Compound  Symmetry  Functional  Volume [Å³/atom]
CsKH2  P63/mmc  r2SCAN+rVV10  26.0
Rh2Ge3Se3  R-3  r2SCAN+rVV10  19.7
MnUF6  Fm-3m, cubic  r2SCAN+U  19.8
BaMn2SbAs  I4mm, tetragonal  DFT-r2SCAN  25.7